First-principles data

4.9 nm⁻² single-silanol α-cristobalite SiO<sub>2</sub>(101) modified by 2.5 nm⁻² HCl, recoil ejection of H3O from the surface, H<sub>3</sub>O kicked as a whole along the outward surface normal, no covalent bonds to the surface, O 0.99 Å below the highest atom, 1.63 nm² cell, 0 K; r²SCAN molecular dynamics (remark: not checked against measurements); outward translational energy of desorbed OH<sub>2</sub>(ClH) (estimated, 1.77 eV recoil): 0.09 eV; outward translational energy of desorbed H<sub>2</sub>O (estimated, 3.284 eV recoil): 1.47 eV; outward translational energy of desorbed H<sub>2</sub>O (estimated, 5.474 eV recoil): 3.58 eV; outward translational energy of desorbed H<sub>2</sub>O (estimated, 9.124 eV recoil): 7.09 eV